Computed values

Task: estimate the DFT (PBEsol) result for Sn4S7O [P1].
Answer: theoretical smallest direct gap 1.493 eV

Q: What does PET-OMat-S (machine-learned potential) give for Sc$_{6}$SbAs$_{2}$Se$_{3}$ [C2/m]?
A: The lowest optical phonon at the zone centre (negative if imaginary) is 74.32 cm⁻¹.

Task: estimate the r2SCAN meta-GGA result for Ag$_{2}$MgGeSe$_{4}$ [I$\bar{4}$2m] (on the lattice of MgAg2SnSe4).
Answer: mean distance to the nearest neighbour 2.515 Å and mean distance from the Ge site to its 4 nearest neighbours 2.412 Å

Q: What does GAM give for SnBa$_{3}$O$_{4}$ [I4/mmm]?
A: The volume is 21.3 Å³/atom.